HSE06 predicts that CsNa2P (space group Pmmn) has a formation energy from the elements of -0.32 eV per atom.
PBEsol predicts that orthorhombic GaInFeMn (space group Pmmm, No. 47) ((010) biaxial strain, ε = -2%) has a magnetization M of 1.16 μB per atom.
AM05 gives tetragonal InZnAgMn (space group P4mm, No. 99) a magnetization M of 0.75 μB per atom.
PET-OMat-S (machine-learned potential) predicts that wurtzite gallium phosphide (space group P6$_3$mc, No. 186) ((10$\bar{1}$0) biaxial strain, ε = -1.5%) has a total energy per atom referenced to zero strain of 4.915 meV atom⁻¹ and a ⟨σ$_∥$⟩ (tension positive) of -2.559 GPa.